First-principles data

DFT (r2SCAN) run on In8Ge2Sb4SeS [Amm2] finished: E_f = -0.27 eV per atom
BEEF-vdW run on MnAu8Cu2 [C2/m] (remark: doubtful: it includes the strain energy of another functional's geometry) finished: E_f = 0.01 eV per atom
r2SCAN+rVV10 run on Mg2Cd3S4Se [Imm2] (remark: doubtful: it includes the strain energy of another functional's geometry) finished: E_f = -1.14 eV per atom
r2SCAN-L run on Mg2Zn2S3Te [Cm] (remark: doubtful: it includes the strain energy of another functional's geometry) finished: E_f = -1.07 eV per atom